scandium hafnium titanium antimonide ScHfTi$_{2}$Sb$_{2}$ [#107] by r2SCAN meta-GGA → mean density of states in a window of roughly ±0.4 eV centred on E$_{F}$ 0.774 states/eV per atom
KMgAsCl$_{6}$ [#149] by DFT (PBEsol) → E$_{f}$ -1.43 eV per atom
calcium tin fluoride Ca$_{3}$SnF$_{2}$ [#63] by r2SCAN+D3(BJ) → cell volume per atom 22.5 Å3/atom
tin telluride SnTe$_{3}$ [#123] by DFT (PBEsol) (remark: doubtful) → lowest optical phonon frequency at Γ (imaginary shown as negative) 38.88 cm⁻¹
Y$_{2}$CoSn$_{3}$ intermetallic [#8] by r2SCAN+rVV10 → mean density of states in a window of roughly ±0.2 eV centred on E$_{F}$ 0.548 states/eV per atom
ZrSnSe$_{2}$Te$_{2}$ [#156] by SCAN+rVV10 → cell volume per atom 29.0 Å3/atom
Y$_{2}$Ir$_{3}$Zn intermetallic [#166] by MACE-MPA-0 (machine-learned potential) → elastic constant C$_{44}$ 35.32 GPa, Voigt-Reuss-Hill Poisson ratio ν$_{VRH}$ 0.368, longitudinal sound velocity v$_{l}$ (polycrystalline) 4.149 km/s, polycrystalline transverse sound velocity 1.894 km/s, elastic Debye temperature θ$_{D}$ 241.9 K
cadmium cobalt phosphide CdCo$_{2}$P$_{2}$ [#139], biaxial ε$_{∥}$ = -0.75%, (100) plane by DFT (PBEsol) → lowest optical phonon frequency at Γ (imaginary shown as negative) 118.1 cm⁻¹